Calculated properties

## BaMgGa3 (space group I-4m2), (100) surface, 6.8 Å thick layer
GGA-PBEsol results
nearest-neighbor distance averaged over all atoms: 2.806 Å
separation of the film's two opposite outermost atomic planes: 4.718 Å
minimum interatomic distance: 2.589 Å

## Y4Rh3Au (space group P4/mmm)
optB88-vdW results
average DOS within approximately ±0.4 eV of the Fermi level: 0.566 states/eV per atom